At the LAK ΔSCF on r2SCAN geometries level, an O atom (bonded to 4 Hf at 2.08 to 2.49 Å; 3.6 Å from the defect's centre; 4.1 Å into the amorphous HfO2 from the electrode's outer plane) at interstitial N (2.1 Å into the amorphous HfO2 from the electrode's outer plane) in a stack of junction of amorphous HfO<sub>2</sub> and amorphous SiO<sub>2</sub> between TiN(001) slabs with its oxygen content raised by 1.7 atoms per square nanometer (remark: atoms' shifts narrowly missed their lab check; one small model of the interface; includes a wider rearrangement of the stack; the shift's zero is unsure by a few tenths of an eV) shows a core-level O 1s binding-energy shift (relative to the mean line 3 to 5.5 Å from the metal in the amorphous HfO2 without the defect) of -0.49 eV.
According to r2SCAN ΔSCF, an O atom (neighbours Zn at 1.88 Å (which has 3 O), Zn at 2.06 Å (4 O), Zn at 2.06 Å (4 O), In at 2.19 Å (6 O)) in a-InZnO (In:Zn = 1:3) (defect-free, quenched sample 4) (remark: not checked against measurements; a learned potential made the glass) has a core-level O 1s binding-energy shift (relative to its element's mean in the defect-free film) of 0.17 eV.